Zn3RuCa2 in R-3m, La at the Ca position, 1 in 8 | r2SCAN | ΔE_sub: -0.07 eV
InNa4Br5 (100) surface in I4/m, 14.4 Å film | r2SCAN | ionization energy: 4.21 eV
AlCuNiCo in F-43m | SCAN | density of states within about 0.4 eV of the Fermi energy: 0.779 states/eV per atom
Hf2TiSiC4 in P3m1 | r2SCAN | electron effective mass m*: 0.53 m_e
La2Pd6Al in P-3m1, (10-10) surface, 14.9 Å film | HSE06 (remark: doubtful: it includes the strain energy of another functional's geometry) | surface energy: 1.29 J m-2
Al3Cu3Ti2 in Pmmm | HISS | density of states within about 0.4 eV of the Fermi energy: 0.516 states/eV per atom
VMoCr2O6 in R3, neutral missing vanadium atom, 40-atom cell | PBEsol | density of states within about 0.4 eV of the Fermi energy: 0.374 states/eV per atom | spin polarization near E_F: -58.64 % | total magnetic moment per cell: 8.999 Bohr magnetons | largest atomic spin magnetic moment: 2.171 Bohr magnetons
Al2GaRu3 (010) surface in Cmmm, 12.6 Å film | PBEsol | density of states within about 0.2 eV of the Fermi energy: 0.995 states/eV per atom
ZnRhFeTa (110) surface in F-43m, 4.2 Å film | PBEsol | work function φ: 4.60 eV
SnCu3 in P6_3/mmc, Mo at the Sn position, 1 in 6 | PET-OMat-S (machine-learned potential) | ΔE_sub: 2.00 eV
ordered LiBr0.5I0.5 in I-42d | LDA | Debye temperature Θ_D from the average sound velocity: 137.3 K
Bi2La3Te (11-20) surface in P-3m1, 4.6 Å film | r2SCAN | surface energy: 0.79 J m-2
boron monoselenide (BSe), neutral missing Se atom in a sheet, 36-atom cell, B-rich | HSE06 (remark: doubtful: it includes the strain energy of another functional's geometry) | E_f: 4.11 eV
Zn7Rh in Fm-3m, neutral missing Zn atom (next to 2 Rh and 10 Zn), 32-atom cell | r2SCAN | mean outward NN displacement Δr around the defect: -0.038 angstrom | largest displacement magnitude among host-lattice atoms: 0.094 angstrom
ordered Ba0.5Sr0.5PdP (11-20) surface in P-3m1, 4.1 Å film | HISS | calculated E_gap: 0.00 eV
CuAg2Co2 (11-20) surface in R3m, 6.6 Å film | PBEsol | magnetic moment per atom: 0.69 Bohr magnetons per atom